| Formula | Symmetry | Theory | Result | expt. |
|---|---|---|---|---|
| delafossite LaCuO2 | R-3m | r²SCAN | density-of-states mass of the electrons 1.92 mₑ; density-of-states mass of the holes 17.22 mₑ; mean hole mass in r2SCAN 3.58 mₑ; electrons' least distance to the next band, among the states near their edge 1.60 eV; electron mass in the lightest direction 0.69 mₑ; electron mass in the heaviest direction 1.18 mₑ | - |
| orthorhombic BN | Fmm2, No. 42 | r²SCAN+rVV10, without spin-orbit coupling, at 300 K | density-of-states mass of the electrons 0.70 mₑ; density-of-states mass of the holes 1.64 mₑ | - |
| orthorhombic SiC | Pbca, No. 61 | a calculation of effective masses (r²SCAN on HSE06's structure, without spin-orbit coupling) | density-of-states mass of the electrons 0.68 mₑ; density-of-states mass of the holes 0.96 mₑ; mean hole mass 0.88 mₑ; electrons' least distance to the next band, among the states near their edge 0.13 eV; electron mass in the lightest direction 0.35 mₑ; electron mass in the heaviest direction 0.64 mₑ | SiC (6H, P63mc): hole mass 1 m_e (p-type, Hall measurements); SiC (alpha, wurtzite, P63mc): electron mass 0.6 m_e (300 K) |
| rhombohedral dysprosium osmium oxide Dy6OsO12 | R-3, No. 148 | r²SCAN+rVV10 | density-of-states mass of the electrons 4.10 mₑ; density-of-states mass of the holes 4.04 mₑ; electrons' least distance to the next band, among the states near their edge 3.89 eV; electron mass in the lightest direction 4.71 mₑ; electron mass in the heaviest direction 6.12 mₑ; distance from the electrons' edge to the other spin's 0.60 eV | - |